DFT results

Calculations on Zr₃Au₆Fe₂Co (space group C2/m) with PBEsol yield a mean Au-site bond distance (CN = 12) of 2.830 Å.
With PBEsol, we obtain for AuSn (space group P2/m) a mean Au-site bond distance (CN = 12) of 3.154 Å.
With PBEsol, we obtain for Au₄Al (space group C2/m) a mean Au-site bond distance (CN = 12) of 2.916 Å.